DFT results

## Al3Rh2Fe(110) surface (space group P4/mmm), 4.1 Å thick
r2SCAN meta-GGA results
total magnetic moment per atom: 0.4 μB/atom

## MgRb2CsBr5 (space group Immm), Va_Br (q = 0) (next to 2 Mg), calculated in a cell of 36 atoms
HSE06 hybrid DFT results
computed largest spacing between adjacent energy levels near the Fermi level: 3.628 eV
computed energy of the lowest unoccupied state relative to the highest occupied state: 0.765 eV
net magnetic moment of the simulation cell (spin only): 1 μB
highest spin moment of any atom: 0.073 μB

## Pd4Au (space group Immm), (001) surface, 6.9 Å film
HSE06 hybrid DFT results
remark: doubtful: it includes the strain energy of another functional's geometry
surface energy per unit area: 1.6 J m-2

## CuAgBa2 (space group Pmc2_1), La_Ba (next to 4 Ag and 3 Cu), 1 of 16 replaced
HSE06 hybrid DFT results
density of states N(E) averaged over approximately E_F ± 0.4 eV: 0.608 states/eV per atom

## Au4Fe, thin (101)-oriented layer, thickness ≈ 8 Å, indexed as {551} in the underlying cubic cell, Cu substituted for the outermost Au
r2SCAN meta-GGA results
density of states N(E) averaged over approximately E_F ± 0.2 eV: 0.477 states/eV per atom
spin polarisation in the vicinity of the Fermi level: -32.44 %
highest spin moment of any atom: 3.192 μB

## PtTa(010) surface (space group Cmcm), 10.4 Å thick
r2SCAN meta-GGA results
nearest-neighbor distance averaged over all atoms: 2.721 Å
z_max − z_min of the slab's atomic positions: 8.129 Å
smallest interatomic separation: 2.704 Å

## Nb3B4 (space group C2/m), Al substituting for B (3-fold site), 1 in 20
MACE-MPA-0 (machine-learned potential) results
substitution energy E_sub: 3.2 eV

## Mo3W5 (space group R32), N_i (q = 0), calculated in a cell of 32 atoms
r2SCAN meta-GGA results
density of states N(E) averaged over approximately E_F ± 0.4 eV: 0.517 states/eV per atom

## Ca5SbP2 (space group I4/mcm), Ca_i (q = 0), calculated in a cell of 32 atoms
r2SCAN meta-GGA results
largest host-atom relaxation distance: 0.865 Å

## Bi3LiO4At2(110) surface (space group Amm2), 5.9 Å thick
DFT (PBEsol) results
remark: doubtful: the cell isn't fully relaxed
computed energy band gap: 1.3 eV

## AlFeNi2C (space group P4/mmm)
r2SCAN meta-GGA results
remark: doubtful
Voigt–Reuss–Hill shear modulus: 93.70 GPa
Hill Young's modulus E_H: 242.9 GPa
C11: 401.9 GPa
C12: 126.5 GPa
C13: 92.79 GPa
C33: 363.9 GPa

## PtIrMg4Si2(11-20) surface (space group P-6m2), 6.3 Å thick
rMS-RPBEl results
remark: doubtful: it includes the strain energy of another functional's geometry
surface energy per unit area: 1.2 J m-2

## Cu2SnS2Se (space group Cmc21), (110) surface, 5.8 Å film
optB86b-vdW results
electron affinity χ: 4.6 eV

## TaGeTe4 (space group Cmc2_1), nanosheet, 2-layer slab
DFT-LDA results
density of states N(E) averaged over approximately E_F ± 0.2 eV: 0.463 states/eV per atom

## AlCoGd3S7 (space group P6_3)
DFT (PBEsol) results
a-axis length: 9.454 Å
c-axis lattice parameter: 6.076 Å

## ZnHg7Te8 (space group Amm2), Va_Hg (q = 0) (site 4 of 4), calculated in a cell of 32 atoms
r2SCAN meta-GGA results
mean outward relaxation of the nearest neighbours around the defect: -0.287 Å
largest host-atom relaxation distance: 0.290 Å

## InGeTe3(100) surface (space group P2_1/m), 11.1 Å thick
DFT-LDA results
work function Φ: 5.0 eV

## Rh2SrSiAs (space group I4mm)
DFT (PBEsol) results
lowest optical phonon frequency at Γ (imaginary shown as negative): 130.8 1/cm

## 1T-VSe2, La_V, 1 of 9 replaced
PBEsol+DMFT results
highest long-lived on-site d-electron moment in the paramagnetic (PM) phase: 1.065 μB
largest equal-time local magnetic moment of any d shell: 2.107 μB

## PdRh2Y5 (space group Fmmm), N_i (q = 0), 32-atom simulation cell, with respect to the elemental phases
r2SCAN+SOC results
remark: doubtful: it includes the strain energy of another functional's geometry
defect formation energy: -2.9 eV

## AgNiO2 (space group C2/c), (001) surface, 7.4 Å film
r2SCAN meta-GGA results
nearest-neighbor distance averaged over all atoms: 1.928 Å
z_max − z_min of the slab's atomic positions: 5.621 Å
smallest interatomic separation: 1.853 Å

## Mo2W2Si6GeC9 (space group R3m), middle pair
HSE06 hybrid DFT results
density of states N(E) averaged over approximately E_F ± 0.4 eV: 0.242 states/eV per atom

## PdPbF6 (space group R-3m), (11-20) surface, 11.0 Å film
HSE06 hybrid DFT results
surface energy per unit area: 0.1 J m-2

## GaAgP2Se6 (space group P-31c), nanosheet, number of layers: 1
DFT-LDA results
computed energy band gap: 0.9 eV
experiment: bulk GaAgP2Se6 (α, orthorhombic, Pbca): band gap = 2.6 eV

## ZnYPS (space group R-3m)
r2SCAN+D3(BJ)-ATM results
directional harmonic mean hole mass ⟨1/m_h*⟩⁻¹: 0.330 m_e

## Al5Ag7Y (space group C2), Ga_Al (next to 6 Ag and 4 Al), 1 of 10 replaced
AM05 results
remark: doubtful: it includes the strain energy of another functional's geometry
substitution energy E_sub: 0.0 eV

## Ni3Mg2Si (space group R-3m)
PBEsol+DMFT results
highest long-lived on-site d-electron moment in the paramagnetic (PM) phase: 0.046 μB
largest equal-time local magnetic moment of any d shell: 0.929 μB

## AlGaNAs (space group Cm), Sn_Ga (next to 3 N), 1 of 9 replaced
DFT (PBEsol) results
a-axis length: 13.42 Å
lattice parameter b: 3.601 Å
c-axis lattice parameter: 8.508 Å
average nearest-neighbor distance at the 3-coordinate dopant site: 2.213 Å
ΔV/V (per-atom volumes): 1.939 %

## Sn2Al3RhSc3(10-10) surface (space group P-62m), 6.0 Å thick
SevenNet-0 (machine-learned potential) results
surface energy per unit area: 1.0 J m-2

## Ga2Ir3Fe(101) surface (space group P4/mmm), 5.7 Å thick
DFT (PBEsol) results
nearest-neighbor distance averaged over all atoms: 2.492 Å
z_max − z_min of the slab's atomic positions: 4.592 Å
smallest interatomic separation: 2.462 Å

## HfCo2Al5 (space group I4/mmm), Mn substituting for Co, 1 in 8
HSE03 results
density of states N(E) averaged over approximately E_F ± 0.4 eV: 0.282 states/eV per atom
spin polarisation in the vicinity of the Fermi level: -11.57 %
net magnetic moment of the simulation cell (spin only): 9.427 μB
highest spin moment of any atom: 3.646 μB

## PtRhRu2 (space group P4mm)
DFT (PBEsol) results
bulk modulus B: 318 GPa